First-principles data

A Ga atom (bonded to 5 O; 3.18 Å from the defect) at interstitial H (charge -1; as H on metal; nearest metals Ga at 1.6 Å, In at 2.5 Å, In at 2.8 Å, In at 3.1 Å and Ga at 3.2 Å) in amorphous InGaZnO4 (a-InGaZnO4) was studied in r²SCAN (remark: not checked against measurements; a learned potential made the glass; usually not the lowest form at this charge; without the cell's charged background, about 0.2 eV higher per unit of positive charge; with the core hole its sign may differ), where its Ga 1s BE shift (initial state only) vs. mean Ga BE of the defect-free film equals -0.13 eV and its Ga 1s binding energy shift in the initial-state approximation, relative to the same atom without the defect equals -0.03 eV.